Simulation summary

HSE06 predicts that rhombohedral HgCoF2 (R-3m) has a largest absolute integrated magnetization in any Co atomic sphere of 2.66 μB.
r2SCAN+U shifted to the HSE06 gap gives monoclinic CrV5O12 (C2) a calculated optical absorption onset relative to Eg of 0.11 eV, a direct optical absorption onset E_onset at 10 μm⁻¹ of 2.48 eV, an absorption coefficient at 589 nm from direct transitions of 0.00 per μm and a theoretical maximum power conversion efficiency of a 0.5 μm thick solar cell from direct absorption of 17.8 %.